First-principles data

Calculations on ordered Sr0.75Ca0.25Si2 in No. 21 with PBE+D3(BJ) (remark: doubtful: it includes the strain energy of another functional's geometry) yield an energy of mixing from SrSi2 and CaSi2 in the I41/amd structure of 4.882 meV/atom.